* WMoN$_2$ [P3m1], under 2 GPa: DFT-PBEsol change in volume -0.504 %
* SrTi$_2$SnO$_6$ [P4/mmm], under 3 GPa: DFT-r2SCAN change in volume -1.512 %
* stishovite (silica) [P4$_2$/mnm], under 9 GPa: DFT-PBE change in volume -3.104 %
* I$_{6}$Li$_{2}$Pd [I4/mmm, No. 139], P = 1.5 GPa: DFT-PBE change in volume -7.679 %
* Cu$_2$MgSiO$_4$ [P-3m1], under 9 GPa: DFT-PBE change in volume -6.273 %
* pyrargyrite silver thioantimonite, under 2 GPa: DFT-PBE change in volume -7.168 %
* alpha-aluminium fluoride, under 4 GPa: DFT-PBE change in volume -9.428 %
* BVSi$_2$ [R3m], under 4 GPa: DFT-PBE change in volume -2.708 %
* Pb2ScTaO6 [P4/mmm], at 8 GPa: DFT-r2SCAN change in volume -4.094 %
* PbHfO$_2$S [P4/mmm], under 12 GPa: DFT-PBE change in volume -8.449 %
* Ni$_4$FeRu$_3$ [R-3m], under 7.5 GPa: DFT-PBE change in volume -3.116 %
* Ga$_2$AlN$_3$ [P3m1], under 6 GPa: DFT-PBE change in volume -3.091 %
* AgInAu2Sn [P3m1], at 4 GPa: DFT-PBE change in volume -5.147 %
* CuO [P42/mmc], at 2 GPa: DFT-PBE change in volume -1.190 %
* Os$_2$CdZn$_4$Ga [R-3m], under 16 GPa: DFT-PBE change in volume -8.776 %
* Bi$_3$Sb$_3$Se$_4$S$_2$ [P3m1], under 3 GPa: r2SCAN+D3(BJ) change in volume -6.617 %
* ZnGe4S5 [I4/mmm], at 6 GPa: DFT-PBEsol change in volume -7.351 %
* TiRuO$_3$ [R3c], under 2.5 GPa: DFT-r2SCAN change in volume -1.039 %
* Mn2Fe2CoNi3 [P4mm], at 10 GPa: DFT-PBEsol change in volume -4.063 %
* rhombohedral bismuth ferrite [R3c], under 2 GPa: DFT-r2SCAN change in volume -1.706 %
* Pt$_2$Ni$_3$Ge$_2$Si$_3$ [P3m1], under 6 GPa: DFT-r2SCAN change in volume -4.267 %
* CuGaSSe [Cc], under 4 GPa: DFT-PBEsol change in volume -4.458 %
* Sr$_2$HfTiO$_6$ [P4/mmm], under 20 GPa: DFT-PBE change in volume -9.368 %
* Mg$_3$CdZn$_2$O$_6$ [P3m1], under 7.5 GPa: DFT-PBEsol change in volume -4.116 %
* VMoS$_5$ [I4mm], under 8 GPa: DFT-PBE change in volume -15.60 %
* 2H-silicon carbide, under 15 GPa: DFT-PBE change in volume -6.042 %
* Hf$_3$Pt [P6$_3$/mmc], under 5 GPa: DFT-PBEsol change in volume -3.078 %
* Sr$_2$TiRuO$_6$ [P4/mmm], under 3 GPa: DFT-r2SCAN change in volume -1.514 %
* La$_2$FeAlO$_6$ [P4/mmm], under 3 GPa: DFT-PBE change in volume -1.503 %
* WMoAl$_{10}$ [P312], under 4 GPa: DFT-r2SCAN change in volume -2.731 %
* 2H delafossite cuprous aluminate, under 8 GPa: DFT-PBEsol change in volume -4.146 %
* HfZr$_2$O$_6$ [P-3m1], under 2 GPa: DFT-PBE change in volume -0.821 %